Computed values

non-crystalline Ga-Zn oxide of metal composition Ga:Zn = 1:2, O atom (bonded to 1 Ga and 3 Zn; 3.20 Å from the defect) at an O vacancy (charge 0; the missing O was bonded to 1 Ga and 3 Zn; nearest metals Ga at 1.4 Å, Zn at 1.6 Å, Zn at 2.2 Å, Zn at 2.3 Å and Zn at 3.2 Å)
functional: HSE06 on r2SCAN geometries
remark: such values missed their lab check; a learned potential made the glass; the sign means little, as η is near 1
NQCC C_Q for ¹⁷O: -2.41 MHz

non-crystalline In-Zn oxide of metal composition In:Zn = 5:1, O atom (bonded to 3 In; 3.36 Å from the defect) at interstitial H (charge -1; as a hydroxyl; nearest metals In at 2.5 Å, In at 2.5 Å, In at 2.6 Å, In at 2.9 Å and In at 2.9 Å)
functional: DFT-r2SCAN
remark: such values missed their lab check; a learned potential made the glass; the structure isn't a minimum in HSE06; it may ionize in a larger cell; metals trap two of the electrons, and in HSE06 such forms are almost never as stable as charge +1; includes a lasting rearrangement of the glass
NQCC C_Q for ¹⁷O: 5.55 MHz
quadrupole asymmetry parameter η: 0.67

non-crystalline In-Zn oxide of metal composition In:Zn = 1:2, O atom (bonded to 1 In and 3 Zn; 2.68 Å from the defect) at interstitial H (charge +1; as a hydroxyl; nearest metals Zn at 2.2 Å, Zn at 2.5 Å, In at 2.6 Å, In at 2.6 Å and In at 2.8 Å)
functional: LAK on r2SCAN geometries
remark: such values missed their lab check; a learned potential made the glass
NQCC C_Q for ¹⁷O: 3.70 MHz

amorphous In-Ga oxide (In:Ga = 1:5), O atom (bonded to 3 Ga at 1.82 to 1.97 Å) (the higher in coupling of 2 such), defect-free, quenched sample 7
functional: LAK on r2SCAN geometries
remark: such values missed their lab check; a learned potential made the glass
NQCC C_Q for ¹⁷O: 3.84 MHz